Simulation summary

Ti$_{3}$PtSi$_{4}$ (#11), uniaxial [100] strain of -1.2%; GGA-PBE; maximum first-shell Ti–neighbour separation r$_{max}$ 2.864 Å; ⟨ε$_{⊥}$⟩ 0.436 %
LiFeHf$_{2}$O$_{6}$ (#25), at p = 8 GPa; r²SCAN; largest local magnetic moment (spin contribution) 4.073 μB